Calculated properties

Hf4InN3 (P6_3/mmc, no. 194) by r²SCAN => density 12.79 g/cm3, decomposition energy ΔE_d (compound minus competing phases) 6 meV atom⁻¹, cohesive energy per atom 6.80 eV per atom, Fermi-level density of states 0.22 per eV per atom
Bi2Ga4GeTe (I-42m, no. 121) by r2SCAN+rVV10 => density 6.47 g/cm3, cohesive energy per atom 3.06 eV per atom, Fermi-level density of states 0.00 per eV per atom
Ge2MnPd3 (Pmc2_1, no. 26) by r²SCAN => density 9.43 g/cm3, decomposition energy ΔE_d (compound minus competing phases) 20 meV atom⁻¹, cohesive energy per atom 4.33 eV per atom, Fermi-level density of states 0.28 per eV per atom
Sr4Ta2O9 (P-3c1) by r²SCAN => density 6.21 g/cm3, decomposition energy ΔE_d (compound minus competing phases) 42 meV atom⁻¹, cohesive energy per atom 6.48 eV per atom
Y3TaO7 (C2221) by r²SCAN => density 6.35 g/cm3, decomposition energy ΔE_d (compound minus competing phases) -12 meV atom⁻¹, cohesive energy per atom 7.37 eV per atom
C2V5 (C2/m, no. 12) by r²SCAN => density 5.85 g/cm3, decomposition energy ΔE_d (compound minus competing phases) 53 meV atom⁻¹, cohesive energy per atom 5.93 eV per atom, Fermi-level density of states 0.52 per eV per atom
S2Sc4Sn (Pnma, no. 62), NSP calculation by r²SCAN => density 4.25 g/cm3, cohesive energy per atom 5.06 eV per atom, Fermi-level density of states 0.58 per eV per atom
CaAg3Ga2 (Cmmm) by r²SCAN => density 7.15 g/cm3, decomposition energy ΔE_d (compound minus competing phases) 49 meV atom⁻¹, cohesive energy per atom 2.98 eV per atom, Fermi-level density of states 0.33 per eV per atom
Zr2AlSi (Amm2) by r²SCAN => density 5.25 g/cm3, decomposition energy ΔE_d (compound minus competing phases) 25 meV atom⁻¹, cohesive energy per atom 5.69 eV per atom, Fermi-level density of states 0.48 per eV per atom
MnO2Rb (P-1, no. 2) by r²SCAN => density 4.20 g/cm3, decomposition energy ΔE_d (compound minus competing phases) -59 meV atom⁻¹, cohesive energy per atom 4.38 eV per atom
Al2Pt2Y (I4/mmm, no. 139) by r²SCAN => density 9.58 g/cm3, decomposition energy ΔE_d (compound minus competing phases) 5 meV atom⁻¹, Fermi-level density of states 0.50 per eV per atom
Hf2Se3 (Cc) by r²SCAN => density 8.77 g/cm3, decomposition energy ΔE_d (compound minus competing phases) 16 meV atom⁻¹, cohesive energy per atom 5.55 eV per atom, Fermi-level density of states 0.44 per eV per atom
As2BaNi2O8 (R-3, no. 148) by r2SCAN+U => density 5.26 g/cm3, decomposition energy ΔE_d (compound minus competing phases) -30 meV atom⁻¹
CdClO3V (Pnma, no. 62) by r2SCAN+rVV10 => density 4.25 g/cm3, decomposition energy ΔE_d (compound minus competing phases) 15 meV atom⁻¹, cohesive energy per atom 4.79 eV per atom
CrMg2O4 (Fd-3m, no. 227) by r2SCAN+U => density 3.84 g/cm3, decomposition energy ΔE_d (compound minus competing phases) 80 meV atom⁻¹
Bi10Te3 (R-3m, no. 166) by r²SCAN => density 8.87 g/cm3, decomposition energy ΔE_d (compound minus competing phases) 113 meV atom⁻¹, cohesive energy per atom 2.27 eV per atom, Fermi-level density of states 0.12 per eV per atom
As4Ca3Ge2 (P2_1/c, no. 14) by r2SCAN+rVV10 => density 4.30 g/cm3, decomposition energy ΔE_d (compound minus competing phases) -46 meV atom⁻¹, cohesive energy per atom 3.94 eV per atom
ordered Cd0.5Zn0.5Te (I-42d, no. 122) by r2SCAN+rVV10 => density 5.72 g/cm3, decomposition energy ΔE_d (compound minus competing phases) 3 meV atom⁻¹, cohesive energy per atom 2.51 eV per atom
Br2NbSe2 (P-1, no. 2) by r2SCAN+rVV10 => density 5.23 g/cm3, decomposition energy ΔE_d (compound minus competing phases) -17 meV atom⁻¹, cohesive energy per atom 3.93 eV per atom
samarium tantalate (P2/c, no. 13) by r²SCAN => density 8.52 g/cm3, decomposition energy ΔE_d (compound minus competing phases) -69 meV atom⁻¹; vs measured: SmTaO4 (C2/c): density = 8.55 g/cm³ (X-ray diffraction)
ErGa4Ni (Cmcm, no. 63) by r²SCAN => density 8.46 g/cm3, decomposition energy ΔE_d (compound minus competing phases) 7 meV atom⁻¹, Fermi-level density of states 0.29 per eV per atom
BaCaMg (I4mm) by r²SCAN => density 2.63 g/cm3, cohesive energy per atom 1.97 eV per atom, Fermi-level density of states 0.83 per eV per atom
Mg2NF (I41/amd) by r²SCAN => density 3.10 g/cm3, decomposition energy ΔE_d (compound minus competing phases) 4 meV atom⁻¹, cohesive energy per atom 4.29 eV per atom; vs measured: density = 3.07 g/cm³ (tetragonal, X-ray density, powder X-ray diffraction)
ordered MgSe0.2S0.8 (R-3m, no. 166) by r²SCAN => density 3.01 g/cm3, decomposition energy ΔE_d (compound minus competing phases) 11 meV atom⁻¹, cohesive energy per atom 3.92 eV per atom